compound, space group, system, observed, functional, result
hexagonal cupric sulfide, -, -, -, r²SCAN, OH adsorption energy (r2SCAN) 0.79 eV
MnP-type NiSi, Pnma, -, density 5.86 g/cm³ (B31 (MnP type)), r²SCAN, density ρ 6.06 g/cc; signed distance to the hull of all other phases (positive above) -28 meV/atom; atomisation energy per atom 5.14 eV atom⁻¹; total DOS at the Fermi energy 0.25 per eV per atom
Be3N2 (triberyllium dinitride), No. 51, ISPIN = 1, "Be3N2 (cubic, Ia-3): density 2.71 g/cm³", r²SCAN, density ρ 2.74 g/cc; atomisation energy per atom 5.35 eV atom⁻¹
La3NTe, No. 63, -, -, GGA-PBEsol, net spin moment 0.00 Bohr magnetons per atom